| crystal | case | method | remark | result |
|---|---|---|---|---|
| gaseous In(CF3) | name: (trifluoromethyl)indium | binary-encounter-Bethe (BEB) theory on G0W0 levels//ωB97X-D3(BJ) | this method missed its lab check | peak electron-impact total ionization cross section (TICS) 9.61 Å² |
| amorphous indium gallium zinc oxide with an atomic ratio of In:Ga:Zn = 1:1:4 | hydroxyl's O at interstitial H (charge -1; with two electrons trapped on metals) | LAK on r2SCAN geometries | such values missed their lab check; a learned potential made the glass; most sites may ionize in a larger cell; some sites aren't minima in HSE06; some sites include a lasting rearrangement of the glass; most sites are probably less stable than at charge +1 | unsigned ¹⁷O QCC (C_Q), avg. of the 4 O(1 In, 2 Zn) sites 5.49 MHz; mean ¹⁷O abs(C_Q), 7 sites bonded to 3 Zn 5.14 MHz |
| m-HfO2 | complex formed by substitutional Zr on the Hf site and interstitial O, charge +1, spin 1/2, about C1 symmetry, nucleus: Zr with 8 O at 2.10 to 2.29 Å, part of the defect, 2.18 Å from the atom with the most spin | PBEsol on HSE06 geometries | this charge is never the stable one; the sign means little, as η is near 1 | quadrupole interaction constant eQV_zz/h for zirconium-91 33.4 MHz |
| gas-phase abstraction Al(CH3CH(CH3)O)(CH3)2 + NH2 → Al(CH3CH(CH3)O)(CH2)(CH3) + NH3 | - | ωB97X-D3(BJ) | - | ΔSr(T = 298 K, P = 1 bar) -5.3 J/(mol K); ΣZPE(products) − ΣZPE(reactants) 6.9 kJ/mol |
| isolated calcium adatom on an unsupported 2H-WS2 monolayer | - | HSE06 | such sites, shapes and spins missed their lab check | net magnetic moment from spin at q = +2 0.0 μB; shortest Ca–S bond length, charge state +2 2.69 Å; height of the Ca atom above the outermost atomic plane (q = +2) 1.93 Å; Ca Bader charge, charge state +2 1.62 e; net magnetic moment from spin at q = +1 1 μB; shortest Ca–S bond length, charge state +1 2.82 Å |
| rock-salt MgO | complex formed by substitutional F on the O site and substitutional Ga on the Mg site, charge +1, spin 1/2, about C4v symmetry, nucleus: O with 1 Ga at 1.94 Å and 5 Mg at 2.15 Å, 1.94 Å from the atom with the most spin | HSE06 | this charge is never the stable one | integrated p spin density inside the atomic PAW sphere 0.015 electrons |
| fluorinated bixbyite In2O3(111) with 3.4 F/nm² | ligand transfer F* + GaCl3 → Cl* + GaFCl2, which hands Cl to a top In atom (originally bonded to 3 O and 3 F), 1.78 nm² surface cell | transition-state theory on rev-vdW-DF2//r2SCAN+rVV10 | r2SCAN+rVV10 missed its lab check on barriers; a higher saddle may lie on the way; the products lie above the transition state; the reagent may bind far more strongly at the surface's O | log10 of the rate coefficient in s⁻¹ for crossing the activation barrier from the adsorbed state, 150 °C -3.8; log10 of the rate coefficient in s⁻¹ for crossing the activation barrier from the adsorbed state, 250 °C -0.8; log10 of the rate coefficient in s⁻¹ for crossing the activation barrier from the adsorbed state, 350 °C 1.2 |
| gallium zinc oxide (amorphous, 1 Ga per 1 Zn) | Ga atom (with a share of the trapped electrons; neighbours O at 1.88, 1.91 and 2.00 Å; nearest metal Zn at 2.38 Å; 1.34 Å from the defect) at an O vacancy with one H 4.0 Å away (charge -1; as H on metal; the missing O was bonded to 2 Ga and 2 Zn; the metals nearest to the vacant site are Ga at 1.3 Å, Zn at 1.8 Å, Zn at 2.1 Å, Zn at 3.2 Å and Zn at 3.4 Å) | r²SCAN | such values missed their lab check; a learned potential made the glass; metals trap two of the electrons | NQCC C_Q for Ga-71 -26.0 MHz; quadrupolar asymmetry 0.55 |